Calculations on Zn3Hg2MgCaS7 [Cm, No. 8] with vdW-DF2 (remark: doubtful: it includes the strain energy of another functional's geometry) yield an energy of mixing from Mg2Hg2Zn3S7 and Ca2Hg2Zn3S7 in the Cm structure of 4.872 meV/atom.